formula	functional	remark	result
Fm-3m VH2(110) on I-42m V3S(101)	r2SCAN+rVV10	-	W$_{sep}$ 3.40 J/m2; shortest interatomic distance across the interface 1.75 angstrom; contact potential across the interface -0.20 eV
FeMg/a-Al$_{2}$O$_{3}$ interface	DFT-r2SCAN	a learned potential made the glass; this method failed a lab check: effective work function on HfO₂	gate electrode EWF 3.559 eV
rhombohedral KErS$_{2}$(0001)/cubic BaS(100) heterostructure	r2SCAN+rVV10 with HSE06 band edges	4f levels left out	VBM of KErS$_{2}$ relative to BaS 2.26 eV; CBM of KErS$_{2}$ relative to BaS 2.39 eV
Au$_{3}$In on an AlGaAs$_{2}$(110) substrate	DFT-r2SCAN	-	γ$_{int}$ 0.49 J/m2